DFT results

KNi2P2 in P4/mmm / r²SCAN+rVV10 / maximum local moment m_max: 0.54 μB / magnetic polarization J: 0.15 T / magnitude of the spin polarization at the Fermi level: 9 % / E(lowest non-FM order) − E(FM): 1 meV per magnetic atom
CsCo2ClF5 in Ima2 / a test of r²SCAN's magnetic order (no splitting calculated) / mean AM spin splitting at the HSE06 level: 0.000 eV
mercury(II) bromide iodide in Pna21 / r²SCAN+rVV10 / density: 6.32 g/cc / signed distance to the hull of all other phases (positive above): 18 meV/atom / cohesive energy (E_coh): 1.64 eV/atom
K5IO6 in C2/m / DFT (r2SCAN) / net spin moment: 0.00 μB/atom
Y3Mg2N4Cl in P3m1 / DFT (r2SCAN) / atomic volume: 14.9 Å^3/atom
mercury(II) cyanamide in P21/c / r²SCAN+rVV10 / density: 6.65 g/cc / signed distance to the hull of all other phases (positive above): 439 meV/atom / cohesive energy (E_coh): 4.10 eV/atom
WMo2S5 in Cm / r²SCAN+rVV10 / ΔHf: -0.71 eV/atom
cubic thallium manganese chloride / hybrid DFT (HSE06) / atomic volume: 25.8 Å^3/atom